[r²SCAN+rVV10] Ce₃Rb₂S₆ (space group #12): N_5d(EF) of Ce in states/(eV·Ce atom) = 0.011, N_4f(EF) of Ce in states/(eV·Ce atom) = 4.58, N_3p(EF) of S in states/(eV·S atom) = 0.005
[r2SCAN] Y3Mg3PdPtCu (space group P-6): N_4d(EF) of Y in states/(eV·Y atom) = 1.25, N_4d(EF) of Pd in states/(eV·Pd atom) = 0.14, N_5d(EF) of Pt in states/(eV·Pt atom) = 0.15, N_3d(EF) of Cu in states/(eV·Cu atom) = 0.088
[r2SCAN] Zn₂NbTi₅ (space group #139): N_3d(EF) of Ti in states/(eV·Ti atom) = 1.22, N_4d(EF) of Nb in states/(eV·Nb atom) = 0.86, N_3d(EF) of Zn in states/(eV·Zn atom) = 0.024
[r2SCAN] WPd4Ag (space group Pmmm): N_5d(EF) of W in states/(eV·W atom) = 1.01, N_4d(EF) of Pd in states/(eV·Pd atom) = 0.32, N_4d(EF) of Ag in states/(eV·Ag atom) = 0.074
[r2SCAN] Fe₃MnSi₈ (space group #123): N_3d(EF) of Mn in states/(eV·Mn atom) = 1.22, N_3d(EF) of Fe in states/(eV·Fe atom) = 0.60, N_3p(EF) of Si in states/(eV·Si atom) = 0.099
[r²SCAN+rVV10] Cu3PTe4 (space group Pmn21): N_3d(EF) of Cu in states/(eV·Cu atom) = 0.059, N_3p(EF) of P in states/(eV·P atom) = 0.021, N_5s(EF) of Te in states/(eV·Te atom) = 0.005, N_5p(EF) of Te in states/(eV·Te atom) = 0.15
[r2SCAN] Mn₇Zr₆ (space group #12): N_4d(EF) of Zr in states/(eV·Zr atom) = 0.91, N_3d(EF) of Mn in states/(eV·Mn atom) = 0.64
[r2SCAN] Au₃MgSc₂ (space group #164): N_3d(EF) of Sc in states/(eV·Sc atom) = 0.88, N_5d(EF) of Au in states/(eV·Au atom) = 0.082
[r2SCAN] Co₁₂Sc₂B₇ (space group #174): N_3d(EF) of Sc in states/(eV·Sc atom) = 0.38, N_3d(EF) of Co in states/(eV·Co atom) = 0.99, N_2p(EF) of B in states/(eV·B atom) = 0.17
[r2SCAN] Ga₂Y₃La (space group #26): N_5d(EF) of La in states/(eV·La atom) = 0.62, N_4f(EF) of La in states/(eV·La atom) = 0.072, N_4d(EF) of Y in states/(eV·Y atom) = 0.67, N_4s(EF) of Ga in states/(eV·Ga atom) = 0.013, N_4p(EF) of Ga in states/(eV·Ga atom) = 0.24
[r2SCAN] TiNbMnCo (space group P4mm): N_3d(EF) of Ti in states/(eV·Ti atom) = 0.63, N_4d(EF) of Nb in states/(eV·Nb atom) = 0.79, N_3d(EF) of Mn in states/(eV·Mn atom) = 0.48, N_3d(EF) of Co in states/(eV·Co atom) = 0.35
[r2SCAN] SnYSi (space group #63): N_4d(EF) of Y in states/(eV·Y atom) = 0.52, N_5s(EF) of Sn in states/(eV·Sn atom) = 0.034, N_5p(EF) of Sn in states/(eV·Sn atom) = 0.36, N_3p(EF) of Si in states/(eV·Si atom) = 0.22
[r2SCAN] ZnIr₉Ti₂ (space group #123): N_3d(EF) of Ti in states/(eV·Ti atom) = 0.61, N_5d(EF) of Ir in states/(eV·Ir atom) = 0.95, N_3d(EF) of Zn in states/(eV·Zn atom) = 0.048
[r2SCAN] Pb₃CoZr₅ (space group #193): N_4d(EF) of Zr in states/(eV·Zr atom) = 1.14, N_3d(EF) of Co in states/(eV·Co atom) = 0.77, N_6s(EF) of Pb in states/(eV·Pb atom) = 0.013, N_6p(EF) of Pb in states/(eV·Pb atom) = 0.17
[r2SCAN] In₇Ag₄Ba₃ (space group #12): N_5d(EF) of Ba in states/(eV·Ba atom) = 0.67, N_4d(EF) of Ag in states/(eV·Ag atom) = 0.053, N_5s(EF) of In in states/(eV·In atom) = 0.079, N_5p(EF) of In in states/(eV·In atom) = 0.58
[r2SCAN] In₂Ag (space group #65): N_4d(EF) of Ag in states/(eV·Ag atom) = 0.051, N_5s(EF) of In in states/(eV·In atom) = 0.099, N_5p(EF) of In in states/(eV·In atom) = 0.35
[r2SCAN] AlGaNi₂La₂ (space group #6): N_5d(EF) of La in states/(eV·La atom) = 0.75, N_4f(EF) of La in states/(eV·La atom) = 0.13, N_3d(EF) of Ni in states/(eV·Ni atom) = 0.49, N_4s(EF) of Ga in states/(eV·Ga atom) = 0.044, N_4p(EF) of Ga in states/(eV·Ga atom) = 0.71, N_3p(EF) of Al in states/(eV·Al atom) = 0.65
[r2SCAN] YMg2Au4In (space group R-3m): N_4d(EF) of Y in states/(eV·Y atom) = 0.90, N_5d(EF) of Au in states/(eV·Au atom) = 0.064, N_5s(EF) of In in states/(eV·In atom) = 0.090, N_5p(EF) of In in states/(eV·In atom) = 0.50
[r2SCAN] MnCrW (space group #74): N_5d(EF) of W in states/(eV·W atom) = 0.77, N_3d(EF) of Cr in states/(eV·Cr atom) = 1.07, N_3d(EF) of Mn in states/(eV·Mn atom) = 0.90
[r2SCAN] Ba5Ir2 (space group C2/c): N_5d(EF) of Ba in states/(eV·Ba atom) = 0.54, N_5d(EF) of Ir in states/(eV·Ir atom) = 0.22
[r2SCAN] SnGa₂Ir (space group #63): N_5d(EF) of Ir in states/(eV·Ir atom) = 0.27, N_4s(EF) of Ga in states/(eV·Ga atom) = 0.039, N_4p(EF) of Ga in states/(eV·Ga atom) = 0.23, N_5s(EF) of Sn in states/(eV·Sn atom) = 0.072, N_5p(EF) of Sn in states/(eV·Sn atom) = 0.20
[r2SCAN] MnHf (space group #221): N_5d(EF) of Hf in states/(eV·Hf atom) = 0.98, N_3d(EF) of Mn in states/(eV·Mn atom) = 1.63
[r²SCAN+rVV10] Bi₂In₃Ba₂ (space group #12): N_5d(EF) of Ba in states/(eV·Ba atom) = 0.28, N_5s(EF) of In in states/(eV·In atom) = 0.087, N_5p(EF) of In in states/(eV·In atom) = 0.24, N_6s(EF) of Bi in states/(eV·Bi atom) = 0.046, N_6p(EF) of Bi in states/(eV·Bi atom) = 0.39
[r2SCAN] Al₃Pd₂Y₂ (space group #12): N_4d(EF) of Y in states/(eV·Y atom) = 0.94, N_4d(EF) of Pd in states/(eV·Pd atom) = 0.16, N_3p(EF) of Al in states/(eV·Al atom) = 0.42
[r²SCAN+rVV10] Eu2SnBr6 (space group R-3m): N_5d(EF) of Eu in states/(eV·Eu atom) = 0.002, N_4f(EF) of Eu in states/(eV·Eu atom) = 0.64, N_5s(EF) of Sn in states/(eV·Sn atom) = 0.00, N_5p(EF) of Sn in states/(eV·Sn atom) = 0.028, N_4p(EF) of Br in states/(eV·Br atom) = 0.004
[r²SCAN+rVV10] CoCa₂ (space group #62): N_3d(EF) of Ca in states/(eV·Ca atom) = 0.50, N_3d(EF) of Co in states/(eV·Co atom) = 0.80
[r2SCAN] MgMnGa (space group P21/m): N_3d(EF) of Mn in states/(eV·Mn atom) = 0.42, N_4s(EF) of Ga in states/(eV·Ga atom) = 0.035, N_4p(EF) of Ga in states/(eV·Ga atom) = 0.23
[r²SCAN+rVV10] Au₃Se₅ (space group #1): N_5d(EF) of Au in states/(eV·Au atom) = 0.044, N_4p(EF) of Se in states/(eV·Se atom) = 0.076
[r2SCAN] PdCo₂ (space group #62): N_3d(EF) of Co in states/(eV·Co atom) = 0.60, N_4d(EF) of Pd in states/(eV·Pd atom) = 0.23
[r2SCAN] Bi₄Pd₅Mg₄ (space group #160): N_4d(EF) of Pd in states/(eV·Pd atom) = 0.23, N_6s(EF) of Bi in states/(eV·Bi atom) = 0.022, N_6p(EF) of Bi in states/(eV·Bi atom) = 0.62
[r²SCAN+rVV10] La6Bi2PTe3 (space group C2/m): N_5p(EF) of Te in states/(eV·Te atom) = 0.059
[r2SCAN] RuAmSr₂O₆ (space group #14): N_4d(EF) of Sr in states/(eV·Sr atom) = 0.008, N_6d(EF) of Am in states/(eV·Am atom) = 0.036, N_5f(EF) of Am in states/(eV·Am atom) = 0.32, N_4d(EF) of Ru in states/(eV·Ru atom) = 0.39, N_2p(EF) of O in states/(eV·O atom) = 0.025